DFT results

orthorhombic CrOCl (Pmmn, #59), compare: mixture by PBE against the same mixture => energy in PBE above the mixture of its competing phases 24 meV per atom
orthorhombic RbMnFeS3 (C222_1, #20), compare: mixture by PBE against the same mixture => energy in PBE above the mixture of its competing phases -39 meV per atom
tetragonal MnCuAs (P4/nmm, #129), compare: mixture by PBE against the same mixture => energy in PBE above the mixture of its competing phases 90 meV per atom
hexagonal LaNi2SbO6 (P6_3/m, #176), compare: mixture by PBE against the same mixture => energy in PBE above the mixture of its competing phases 5 meV per atom